Simulation summary

AuIn (P4/mmm), +3% uniaxial strain along [001]
functional: GGA-PBEsol
volume: 20.1 Å³/atom

In4N3As (Amm2), +2% biaxial strain in the (010) plane
functional: GGA-PBE
volume: 19.5 Å³/atom